Computed values

Q: What does r²SCAN+rVV10 on rev-vdW-DF2 geometries give for Pd single atom on a free-standing 1H-TaS$_{2}$ monolayer with a single O-for-S substitution in the top S layer (remark: not checked against measurements; a trap on the path costs more to leave; noisy, as this method makes the sheet falsely magnetic)?
A: The barrier to pass through the sheet from where it lands (from above) is 2.59 eV and the barrier to pass through the sheet from where it lands (from below) is 2.89 eV.

Q: What does transition-state theory on rev-vdW-DF2//r²SCAN+rVV10 give for the reaction OH* + BuNH2 → C4H10N* + H2O (BuNH2 = butylamine) on methylated a-SiO$_{2}$ representing SiOCH, with surface densities of 2.8 nm⁻² for Si-CH$_{3}$ and 1.4 nm⁻² for OH (supercell area 1.45 nm², p$_{gas}$ = 10 Pa) (remark: this method missed its lab check on sticking probabilities; one patch of a glass that a learned potential made; the slab may have a lower form)?
A: The Arrhenius activation energy of the reaction from the adsorbed state (250 °C) is 1.44 eV, the log10 of the rate constant of the reaction from the adsorbed state in s⁻¹ (250 °C) is -1.4, the log10 of the reverse rate constant in s⁻¹ (250 °C) is 4.7 and the log10 of the reaction probability per collision (250 °C) is -10.4.